Computed values

| Crystal | Space group | Case | Theory | Remark | Total magnetization of the cell [μB] | Largest atomic spin magnetic moment [μB] |
|---|---|---|---|---|---|---|
| 2H-silver gallium oxide | P63/mmc, #194 | N-for-O substitution, 25% N doping | WC | - | 0.976 | 0.374 |
| rhombohedral AlIn3P2As2 | R3m, #160 | neutral In on the As site (next to 1 Al and 3 In), 32-atom simulation cell | GGA-PBE | doubtful | 0.185 | 0.027 |
| willemite-II silicon nitride | - | Al-for-Si substitution, 1 in every 24 substituted | r2SCAN+D3(BJ) | - | 1 | 0.058 |
| HP3-silicon disulfide | - | As-for-S substitution, 25% As doping | LDA | - | 0.947 | 0.375 |
| AlBN2 | P-4m2 | Pb substituting for Al, 1 in 8 | r²SCAN | - | 1 | 0.158 |
| LiScS2 | P3m1 | neutral Li vacancy (3-fold site), 36-atom cell | PBE+D3(BJ) | doubtful: the moment doesn't fit the electron count, so bands are partly filled on this k-mesh | 0.750 | 0.146 |
| MgZnGeO4 | Imma | neutral Ge vacancy, 28-atom cell | GGA-PBEsol | - | 3.998 | 0.384 |
| TiCl3 | - | Fe substituting for Ti in a sheet, 1 in 8 | GGA-PBE | doubtful: the moment doesn't fit the electron count, so bands are partly filled on this k-mesh | 10.12 | 3.533 |
| monoclinic nickel phosphorus trisulfide | C2/m, #12 | neutral S vacancy (site 2 of 2), 30-atom simulation cell | vdW-DF2 | - | 0.000 | 1.155 |
| orthorhombic AlCrO2Cl2 | Pmm2, #25 | Mn-for-Cr substitution, 1 in every 4 substituted | vdW-DF-C09 | - | 13 | 3.806 |
| monoclinic ScYSiO5 | C2, #5 | neutral Y self-interstitial, 32-atom simulation cell | r²SCAN | - | 1 | 0.381 |
| orthorhombic LiGe2N3 | Cmc21, #36 | Al-for-Ge substitution, 1 in every 12 substituted | GGA-PBEsol | - | 0.998 | 0.366 |
| orthorhombic TaNbO5 (tantalum niobium oxide) | Immm, #71 | neutral Ta vacancy, 42-atom simulation cell | GGA-PBE | doubtful: the moment doesn't fit the electron count, so bands are partly filled on this k-mesh | 2.4 | 0.599 |
| ScBi2SbTe6 | Cm | neutral Bi-on-Te antisite (site 1 of 6), 30-atom cell | r²SCAN | doubtful: the moment doesn't fit the electron count, so bands are partly filled on this k-mesh | 0.761 | 0.065 |
| rhombohedral NaLiNb2O6 (sodium lithium niobium oxide) | R3, #146 | Hg-for-Na substitution, 1 in every 4 substituted | GGA-PBEsol | - | 1 | 0.212 |
| hexagonal HAl5O8 | P63mc, #186 | Si-for-Al substitution (site 1 of 3), 1 in every 10 substituted | r2SCAN+rVV10 | - | 1 | 0.161 |